1. RbInSn₂Se₆ (space group P1): r2SCAN+rVV10 magnetic moment 0.00 μB per atom
2. KNi₂O₄ (space group P2₁/m): r2SCAN+rVV10 (remark: the magnetic order is undecided) magnetic moment 0.14 μB per atom